First-principles data

formula	space group	case	method	remark	surface energy γ [J m⁻²]	experiment
L12 Fe<sub>3</sub>Pt(111) surface	Pm-3m	10.6 Å thick film	MEAM (force field)	-	2.3	-
hexagonal zirconium mononitride (ZrN)	P6<sub>3</sub>/mmc	(10-10) facet, 11.1 Å thick film	GGA-PBEsol	doubtful: it includes the strain energy of another functional's geometry	1.8	-
rutile MnF2	P42/mnm	(001) surface, 5.0 Å film	GGA-PBEsol	not the ground state	0.7	-
monoclinic TiGe<sub>2</sub>O<sub>6</sub>(001) surface	C2	11.6 Å thick film	LDA	doubtful: it includes the strain energy of another functional's geometry	0.7	-
Ni2HgSi	P4/mmm	(110) surface, 16.1 Å film	GGA-PBE	-	0.9	-
AuIn2	P4/nmm	(100) surface, 7.1 Å film	GGA-PBE	-	0.4	-
TiSe	P63/mmc	(10-10) surface, 5.8 Å film	GGA-PBEsol	-	0.8	-
theta-aluminum oxide(001) surface	-	5.5 Å thick film	GGA-PBEsol	-	1.1	Al2O3 (phase not stated): mean surface energy = 0.905 J/m² (polycrystal)
monoclinic TiW<sub>4</sub>(100) surface	C2/m	19.4 Å thick film	EAM (force field)	-	3.2	-
Na4MgTe2Cl2	I4/mmm	(100) surface, 8.8 Å film	LDA	doubtful: it includes the strain energy of another functional's geometry	0.3	-
tetragonal ordered Sn<sub>0.5</sub>Si<sub>0.5</sub>C(110) surface	I-42d	5.0 Å thick film	GGA-PBE	-	2.0	-
FeTi2S4	C2/m	(001) surface, 10.1 Å film	SevenNet-0 (machine-learned potential)	-	1.3	-
vanadium dioxide(R)	-	(001) facet, 5.6 Å thick film	GGA-PBEsol	-	1.2	-
cubic copper(II) telluride (CuTe)	Fm-3m	(110) facet, 7.6 Å thick film	LDA	doubtful: it includes the strain energy of another functional's geometry	0.8	-
rhodium metal (Rh)	-	(001) facet, 11.5 Å thick film	GGA-PBE	-	2.4	-
anhydrite (CaSO4)	Cmcm	(100) surface, 10.5 Å film	SevenNet-l3i5 (machine-learned potential)	-	0.2	-
chalcopyrite LiInTe2	I-42d	(110) surface, 9.2 Å film	r²SCAN	doubtful: it includes the strain energy of another functional's geometry	0.3	-
NaNiSe2	C2/c	(001) surface, 4.9 Å film	GGA-PBEsol	-	0.5	-
orthorhombic ordered Hf<sub>0.5</sub>Ti<sub>0.5</sub>Si<sub>2</sub>(110) surface	F222	4.3 Å thick film	GGA-PBE	-	1.8	-
orthorhombic AlBN<sub>2</sub>(010) surface	Pmc2<sub>1</sub>	5.0 Å thick film	GGA-PBEsol	-	2.8	-
hexagonal ordered Sn<sub>0.5</sub>Ge<sub>0.5</sub>(10-10) surface	P6<sub>3</sub>/mmc	10.0 Å thick film	PET-MAD-S 1.6 (machine-learned potential)	-	0.5	-
wurtzite MgSe	P63mc	(11-20) surface, 10.5 Å film	rVV10	doubtful: it includes the strain energy of another functional's geometry	0.6	-
rhombohedral MgNiO<sub>2</sub>(11-20) surface	R-3m	4.5 Å thick film	MACE-MPA-0 (machine-learned potential)	-	1.9	-
rhombohedral CoFe(11-20) surface	R-3m	6.4 Å thick film	EAM (force field)	-	2.0	-
hexagonal lanthanum oxysulfide(10-11) surface	P-3m1	12.4 Å thick film	r²SCAN	-	0.6	-
Ta3CN2	Amm2	(010) surface, 18.4 Å film	PET-MAD-S 1.6 (machine-learned potential)	-	3.1	-
indium(III) antimonide (InSb)	-	(110) facet, 11.6 Å thick film	GGA-PBEsol	-	0.5	-
WC-type tantalum monocarbide(11-20) surface	-	4.5 Å thick film	GGA-PBE	doubtful: it includes the strain energy of another functional's geometry	2.7	TaC (phase not stated): mean surface energy = 1.29 J/m² (1373 K)
copper (Cu)	-	(111) facet, 10.3 Å thick film	EAM (force field)	-	1.2	Cu (Fm-3m): mean surface energy = 1.7 J/m² (approximate, solid-vapour)
niobium metal (Nb)	-	(110) facet, 14.0 Å thick film	MEAM (force field)	-	2.3	Nb (Im-3m): mean surface energy = 2.1 J/m² (high temperature, printed temperature unit doubtful)
rhombohedral Si<sub>2</sub>CGe(11-20) surface	R3m	5.0 Å thick film	MACE-MPA-0 (machine-learned potential)	-	0.9	-
orthorhombic lithium cuprate (Li<sub>2</sub>CuO<sub>2</sub>)	Immm	(010) facet, 5.5 Å thick film	MACE-MPA-0 (machine-learned potential)	-	0.7	-